Computed values

1. interstitial H near the interface of amorphous Al2O3 on SnO(001), 4.9 Å into the amorphous Al2O3 from interface 2, bonded to 1 O at charge +1, bonded to 2 Al at charge -1: HSE06+D3(BJ) (remark: one site in one model; one charge is only metastable; its depth differs with its charge; this method missed its lab check) transition level above valence band of amorphous Al2O3 (0/-1) 2.32 eV, transition level below conduction band of amorphous Al2O3 (0/-1) 3.11 eV
2. oxygen interstitial close to the amorphous Al2O3/amorphous SiO2 interface, 0.3 Å into the amorphous SiO2 from interface 2, bonded to 1 Al + 1 O + 1 Si at charge 0, bonded to 3 Al at charge -2: DFT (r2SCAN) (remark: one site in one model; its depth differs with its charge; the same calculation in HSE06 missed its lab check) transition level above valence band of amorphous Al2O3 (0/-2) 0.98 eV